Simulation summary

[HSE06 ΔSCF on r2SCAN+rVV10 geometries] unpassivated germanium (100) in the p(2×2) tilted-dimer structure, C atom (bonded to 3 H and N; one of 6 alike) of intact adsorbed SiH(NMe2)3, θ = 0.78 nm⁻² (remark: its lab check passed, but had no case like this): C 1s core ionization energy (relative to the vacuum level of the surface with no adsorbate, calibrated using one experimental peak) = 292.13 eV
[r²SCAN] amorphous TaC with one Ta atom replaced by Pt, average over sites (remark: not checked against measurements; a learned potential made the glass; other atoms move most in some hops; some hops don't start from their lowest state; sites were chosen for an easy hop of the host's atom): E_m into a neighbouring V_Ta = 0.53 eV
[transition-state theory on HSE06-D3(BJ)//r2SCAN+rVV10] H-covered Si(110) with one adatom bound to each topmost Si, etch step (*Si)(*SiH)2Si• + CHF3(g) → (*Si)(*SiH)2SiF + CHF2(g) (the dangling bond taking F from CHF3), cell area 1.25 nm² (remark: this method missed its lab check on barriers; semilocal DFT tends to lower or remove radicals' barriers): log10 of the reaction rate per free site in s⁻¹ from the gas phase at 1 Torr and 25 °C = -18.5, log10 of the reaction rate per free site in s⁻¹ from the gas phase at 1 Torr and 250 °C = -9.2, log10 of the reaction rate per free site in s⁻¹ from the gas phase at 1 Torr and 600 °C = -4.0, log10 of the forward rate constant (s⁻¹) at 25 °C, starting from the adsorbed reactant = -10.4, log10 of the forward rate constant (s⁻¹) at 250 °C, starting from the adsorbed reactant = -0.3
[HSE] oxygen interstitial near the interface between orthorhombic HfO2(100) and amorphous SiO2, 0.1 Å into the orthorhombic HfO2 from interface 1, bonded to 1 Hf + 1 O at charge +1, bonded to 1 Hf + 1 Si at charge -2 (remark: one site in one model; this method missed its lab check): effective correlation energy U for defect charge q = 0 = 1.06 eV, effective correlation energy U for defect charge q = -1 = -1.27 eV
[r2SCAN molecular dynamics] WS2, recoiling S atom, 2H polytype, bonded to 3 W, 150-atom cell at 0 K, at r2SCAN+rVV10's lattice, kicked about 3° off [10-10], 65° from pointing at a bonded neighbour, on a line that passes 1.4 Å from the W atom 3.7 Å ahead: maximum kinetic energy of any atom other than the PKA at a recoil energy of 6.91 eV = 1.0 eV, maximum kinetic energy of any atom other than the PKA at a recoil energy of 9.95 eV = 1.2 eV, maximum kinetic energy of any atom other than the PKA at a recoil energy of 11.9 eV = 1.1 eV, maximum kinetic energy of any atom other than the PKA at a recoil energy of 14.3 eV = 2.3 eV, maximum kinetic energy of any atom other than the PKA at a recoil energy of 17.2 eV = 5.5 eV, maximum kinetic energy of any atom other than the PKA at a recoil energy of 20.6 eV = 4.2 eV
[PBEsol on HSE06 geometries] tetragonal SrTiO3 [I4/mcm], Ru on Ti's site, charge +1, spin 3/2, about C1 symmetry, nucleus: O with 1 Ru at 1.91 Å, 1 Ti at 2.07 Å and 2 Sr at 2.66 to 2.74 Å, 1.91 Å from the atom with the most spin (remark: some of the distortion may be the host's own): isotropic hyperfine parameter a for ¹⁷O = -1.36 MHz, uniaxial hyperfine constant b of the oxygen-17 nucleus (A∥ = a + 2b) = 4.90 MHz, ¹⁷O C_Q = -3.69 MHz, spin-up minus spin-down electron count in the atom's Voronoi cell = 0.190 electrons
[LAK with a full core hole on r2SCAN geometries] amorphous indium zinc oxide with an atomic In:Zn ratio of 2:1, O atom (neighbours In at 2.07 Å (which has 5 O), In at 2.13 Å (5 O), In at 2.15 Å (6 O)), quenched structure 3, no defects, broadening of 1 eV, energy axis shifted so the ZnO peak matches experiment (remark: not checked against measurements; a learned potential made the glass): O K-edge absorption intensity at the top of peak 1 of 3 (as a cross section) = 1.18 Mb, cross section at the 2nd of 3 maxima in the O K-edge NEXAFS = 0.81 Mb, absolute height of the 3rd of 3 oxygen K-edge absorption peaks = 0.48 Mb
[rev-vdW-DF2] SiCl4* → SiCl3* + Cl* on Si-terminated C54-TiSi2(111) with preadsorbed CH3CH(CH3)O at 3.7 nm⁻², supercell area of 1.36 nm² (remark: this method missed its lab check on clean surfaces' barriers; the surface itself rearranges; the barrier may be too low, as DFT didn't follow the whole path): forward activation barrier from the adsorbed reactant = 0.87 eV, transition-state energy relative to the gas-phase reactant = 0.38 eV
[r²SCAN] w-AlN, substitutional Co impurity at the Al site, spin-polarized, total moment 4 μB at charge state 0 and 3 μB at charge state -1 (remark: this method missed its lab check): ε(0/−1) − E_v = 1.86 eV, E_c − ε(0/−1) = 3.05 eV
[HSE06 ΔSCF on r2SCAN geometries] amorphous gallium zinc oxide with an atomic Ga:Zn ratio of 1:1, O atom (of a hydroxyl; neighbours Ga at 1.85 Å (which has 4 O), Zn at 1.97 Å (4 O); H at 0.971 Å; 0.97 Å from the defect) at interstitial H (charge +1; as a hydroxyl; nearest metals Ga at 2.4 Å, Zn at 2.6 Å, Ga at 2.7 Å, Zn at 2.9 Å and Ga at 3.1 Å) (remark: a learned potential made the glass; without the cell's charged background, about 0.2 eV higher per unit of positive charge): O 1s chemical shift in binding energy, referenced to the average of all O sites in the defect-free film = 1.64 eV
[binary-encounter-Bethe (BEB) theory on G0W0 levels//ωB97X-D3(BJ)] gaseous SnH(NH2)3, name: triamidohydridotin (remark: not checked against measurements): electron-impact ionization rate constant (Maxwellian EEDF, T_e = 2 eV) = 4.2e-16 m³/s, electron-impact ionization rate constant (Maxwellian EEDF, T_e = 3 eV) = 3.1e-15 m³/s, electron-impact ionization rate constant (Maxwellian EEDF, T_e = 5 eV) = 1.9e-14 m³/s, electron-impact ionization rate constant (Maxwellian EEDF, T_e = 10 eV) = 9.4e-14 m³/s
[RPBE//r2SCAN+rVV10] hydroxylated β-Ga2O3(010) with 5.8 terminal and 5.8 bridging OH/nm², reaction O-H* + Ta(NMe2)5 → O-Ta(NMe2)4* + HNMe2 (first ligand exchange), 1.37 nm² supercell (remark: r2SCAN+rVV10 missed its lab check on barriers; other bonds change too): E_b,rev referenced to the adsorbed products = 0.70 eV
[rev-vdW-DF2//r2SCAN+rVV10] YF3(010) with one added YF3 unit, reaction Y* + 3 F* + Hhfac(g) → YF2(hfac)(g) + HF(g) at the added Y atom (originally bonded to 6 F), 1.66 nm² supercell (remark: r2SCAN+rVV10 missed its lab check on which materials etch): overall reaction energy per removed atom = 2.27 eV
[r²SCAN] WC [P-6m2, No. 187], freestanding 1.28-nm-thick (0001)-oriented thin film, 9 atomic planes, W termination on each side, ordered O adsorption on the top surface at 6.8 atoms nm⁻²: N(E_F) per atom of the conductor = 0.174 states/(eV atom)
[r2SCAN with HSE06 band edges] HfO2 [P4_2/nmc, No. 137], Co interstitial defect, under the most favourable growth conditions for the dopant, Δμ_Co = 0 eV relative to the elemental phase (remark: a lower state may be missing; not checked against measurements): formation energy in the 0 charge state with the Fermi level at the valence band maximum = 4.73 eV, formation energy in the -2 charge state with the Fermi level at the valence band maximum = 15.28 eV, formation energy in the -3 charge state with the Fermi level at the valence band maximum = 20.19 eV, ΔH_f (E_F = E_VBM + E_g/2) = 2.93 eV
[PBEsol on HSE06 geometries] 4H-SiC [P63mc], Be on Si's site next to interstitial F, 4H polytype, charge 0, spin 1/2, on the hexagonal site of Si, about Cs symmetry, nucleus: Si with 4 C at 1.88 to 1.89 Å, 4.54 Å from the atom with the most spin (remark: the isotropic part lacks core polarization): isotropic hyperfine constant a(²⁹Si) = -7.89 MHz, anisotropic ²⁹Si hyperfine constant b (A∥ = a + 2b) = -1.71 MHz
[PBEsol ΔSCF on r2SCAN+rVV10 geometries] adsorbate-free W (110) facet, surface W atom (bonded to 10 W, and to 2 C of the adsorbate; 0.1 Å above the adsorbate-free surface's top heavy atom; one of 2 alike) beside intact adsorbed benzaldehyde, θ = 0.88 nm⁻² (remark: its lab check passed, but had no case like this): W 4f7/2 binding energy (referenced to the Fermi level, calibrated to one measured line) = 31.28 eV, E_B(W 4f7/2) − E_B(substrate W 4f7/2) = -0.11 eV
[HSE06 on r2SCAN geometries] amorphous gallium zinc oxide with an atomic Ga:Zn ratio of 5:1, O atom (bonded to 2 Ga and 1 Zn; 3.05 Å from the defect) at interstitial H (charge -1; as H on metal; nearest metals Ga at 1.5 Å, Ga at 2.4 Å, Ga at 2.6 Å, Ga at 3.0 Å and Ga at 3.1 Å) (remark: such values missed their lab check; a learned potential made the glass; usually not the lowest form at this charge): NQCC C_Q for ¹⁷O = 5.97 MHz
[optB88-vdW//rev-vdW-DF2] SiH3N(CH3)2* → SiH2N(CH3)2* + H* on I-precovered, Si-terminated tetragonal MoSi2(112) (5.6 I/nm²), supercell area of 1.24 nm² (remark: the same calculation in rev-vdW-DF2 missed its lab check on clean surfaces' barriers; the surface itself rearranges; the layer rearranges into a higher form than its reference, and a lower one may exist; the search may have missed a lower arrangement of the layer): forward activation barrier from the adsorbed reactant = 0.57 eV
[transition-state theory with Eckart tunneling on r2SCAN-D4//ωB97X-D3(BJ)] vapor-phase ligand metathesis of W(CH3)6 with GeH4 giving WH(CH3)5 and GeH3CH3 (remark: not checked against measurements): log₁₀ of the rate coefficient in cm³ molecule⁻¹ s⁻¹ at 100 °C in the high-pressure limit = -27.7, log₁₀ of the rate coefficient in cm³ molecule⁻¹ s⁻¹ at 200 °C in the high-pressure limit = -25.0, log₁₀ of the rate coefficient in cm³ molecule⁻¹ s⁻¹ at 300 °C in the high-pressure limit = -23.2, log₁₀ of the rate coefficient in cm³ molecule⁻¹ s⁻¹ at 400 °C in the high-pressure limit = -21.9
[G0W0@r2SCAN + r2SCAN relaxation energies] Zn3MgSe4 [P-43m, No. 215], substitutional Sn impurity at the Zn site, ordered alloy (remark: the host's gap may be too narrow; not converged with the cell's size; not checked against measurements): ε(+2/+1) − E_v = 1.45 eV, ε(+1/0) − E_v = 1.74 eV
[r2SCAN-D4/SMD//B3LYP-D4] HF2⁻ attack on a Zr(OH)3-OZr(OH)3 cluster representing ZrO2 with Zr–O bond rupture in aqueous medium, with 6 extra explicit water molecules and 1 M etchant, route where the new group first attaches to the metal (remark: this method missed its lab check; the metal has fewer neighbors than in many solids, so may react far more easily than its film; the metal may hold too few waters; ωB97M-V's barriers on metals are below measured ones; forms with a further bridge, which can be much lower, were left out): maximum Gibbs energy rise from the reactants or any minimum to a later transition state at 25 °C = 51.9 kJ/mol, lg(k/s⁻¹) per bond from Eyring theory at 25 °C and c(etchant) = 1 mol/L = 3.7
[RPBE//r2SCAN+rVV10] H-covered Ge(110), reaction Cl(g) + H* → HCl(g) (abstraction by a radical) at a surface Ge atom, 1.36 nm² supercell (remark: not checked against measurements): energy of the separated products relative to the separated reactants = -1.56 eV, E(adsorbed products) − E(separated reactants), before desorption = -1.56 eV, desorption energy of the gaseous product = 0.01 eV
[HSE06 ΔSCF on r2SCAN+rVV10 geometries] bare β-Si3N4(0001), surface Si atom (bonded to 3 N, and to Si of the adsorbate; 0.2 Å below the adsorbate-free surface's top heavy atom) beside reacted Si2H6 (split into SiH2 (on N and Si), H (on Si) and SiH3 (on N and Si)), coverage 0.67 per nm² (remark: its lab check passed, but had no case like this; the surface is metastable, as it has a lower form; other products may be lower): Si 2p3/2 core ionization energy (relative to the vacuum level of the surface with no adsorbate, calibrated using one experimental peak) = 107.13 eV, E_B(Si 2p3/2) − E_B(substrate Si 2p3/2) = 0.32 eV